Calculated properties

rhombohedral ZnPt3Ca2 in R-3m, neutral Ca monovacancy (V_Ca), 24-atom cell, chemical potentials of the pure elements
functional: vdW-DF3-opt2
remark: doubtful: it includes the strain energy of another functional's geometry
formation energy: 2.36 eV

monoclinic CuLa6Se5 in C2/m, neutral Se monovacancy (V_Se) (site 1 of 3), 36-atom cell, chemical potentials of the pure elements
functional: DFT-HSE06
remark: doubtful: it includes the strain energy of another functional's geometry
formation energy: 4.89 eV

monoclinic Sc6PTe3Se2 in C2/m, neutral Te-on-Se antisite (Te_Se), 36-atom cell, chemical potentials of the pure elements
functional: DFT-r2SCAN
formation energy: 1.21 eV

trigonal NiMnCl6 in P-31m, neutral interstitial H atom (H_i), 24-atom cell, chemical potentials of the pure elements
functional: rVV10
formation energy: -0.08 eV

triclinic In3S4 in P-1, neutral S monovacancy (V_S) (4-fold site), 35-atom supercell, In-rich conditions
functional: optB88-vdW
remark: doubtful: it includes the strain energy of another functional's geometry
formation energy: 0.40 eV

tetragonal ordered LaPt2Ga1.5Al0.5 in P-4m2, neutral Pt monovacancy (V_Pt) (site 2 of 3), 30-atom cell, chemical potentials of the pure elements
functional: DFT-PBEsol
formation energy: 1.72 eV

orthorhombic MoI3 in Pmmn, neutral Mo self-interstitial (Mo_i), 32-atom supercell, Mo-rich conditions
functional: DFT-r2SCAN
remark: doubtful: it includes the strain energy of another functional's geometry
formation energy: 2.57 eV

Cd3Hg2S4Te in Imm2, neutral Te-on-Hg antisite (next to 4 S), 30-atom cell, from the pure elements
functional: DFT-HSE06
remark: doubtful: it includes the strain energy of another functional's geometry
formation energy: 2.52 eV

orthorhombic Ta2YN4 in Cmcm, neutral Y monovacancy (V_Y), 42-atom cell, chemical potentials of the pure elements
functional: DFT-HSE06
remark: doubtful: it includes the strain energy of another functional's geometry
formation energy: 4.42 eV

tetragonal TiBaLi2O4 in I-42m, neutral Ti monovacancy (V_Ti), 32-atom cell, chemical potentials of the pure elements
functional: MACE-MPA-0 (machine-learned potential)
formation energy: 15.12 eV

orthorhombic Zn7SSe6 in Imm2, neutral S-on-Se antisite (S_Se) (site 2 of 3), 28-atom cell, chemical potentials of the pure elements
functional: rev-vdW-DF2
remark: doubtful: it includes the strain energy of another functional's geometry
formation energy: -0.43 eV

tetragonal MnSr2S2F2 in P-4m2, neutral Sr monovacancy (V_Sr), 28-atom cell, chemical potentials of the pure elements
functional: DFT-r2SCAN
remark: doubtful: it includes the strain energy of another functional's geometry
formation energy: 7.78 eV